orthorhombic InGaPSb in Pmm2 (uniaxially strained by +3% along [100], zero transverse strain) was studied in DFT-HSE06, where its computed bandgap equals 0.51 eV. Within DFT-HSE06, trigonal ScCu2YO4 in P-3m1 (keeping the ScCu2InO4 lattice) is found to have a computed bandgap of 3.71 eV. PtPd2Cd in P4/mmm was studied in r²SCAN+SOC, where its computed bandgap equals 0.00 eV. AgTaO3 in R-3c was studied in DFT-HSE06, where its computed bandgap equals 3.19 eV.